Task: estimate the DD-PBE0 on HSE06 geometries result for Ni at the Ga position in hexagonal GaN (charge -1, spin 1, about C1 symmetry, nucleus: Ga with 4 N at 1.91 to 1.96 Å, 3.13 Å from the atom with the most spin).
Answer: CQ(⁶⁹Ga) -9.94 MHz and local spin population from Voronoi analysis 0.003 electrons

Task: estimate the DD-PBE0 on HSE06 geometries result for an oxygen–gallium divacancy in β-Ga2O3 (charge 0, spin 1/2, on the Ga site with 4 O at a mean 1.84 Å and the O site with 3 Ga at a mean 1.91 Å, about Cs symmetry, nucleus: Ga with 6 O at 1.91 to 2.14 Å, 1.98 Å from the atom with the most spin, mean of 2 alike).
Answer: CQ(⁶⁹Ga) 14.4 MHz and local spin population from Voronoi analysis -0.006 electrons